{"compound": "Sn4TeSe3", "space_group": "P213, #198", "system": "H_i", "method": "the study of a defect (r2SCAN+rVV10, against HSE06's band edges)", "defect's formation energy in mid-gap, under the growth that favours it [eV]": 1.44}